First-principles data

Ga vacancy with added 3 H near the interface of SiO2 on the polar faces of GaN, 3.3 Å deep in GaN, interface 1, Ga-face (0001) GaN/SiO2 | DFT (r2SCAN) (remark: one site in one model; this method missed its lab check) | d(N-H), q = 0 1.015 Å | ωe of the N-H stretch, charge state 0 3495 cm⁻¹ | N-H stretching-mode wavenumber including anharmonicity, charge state 0 3343 cm⁻¹ | harmonic N-D stretch wavenumber at charge state 0 2554 cm⁻¹ | anharmonic N-D stretch wavenumber at charge state 0 2472 cm⁻¹
nitrogen-vacancy–hydrogen complex near the interface of Si3N4-capped polar GaN, depth 5.1 Å in a-Si3N4 from interface 1 with the Ga face (0001) of GaN | DFT (r2SCAN) (remark: one site in one model; the passivant doesn't stay bonded at the defect; its rebonding leaves an atom further out short of a bond; its depth differs with its charge; this method missed its lab check) | d(N-H), q = +2 1.021 Å | ωe of the N-H stretch, charge state +2 3365 cm⁻¹ | N-H stretching-mode wavenumber including anharmonicity, charge state +2 3170 cm⁻¹ | harmonic N-D stretch wavenumber at charge state +2 2459 cm⁻¹ | anharmonic N-D stretch wavenumber at charge state +2 2355 cm⁻¹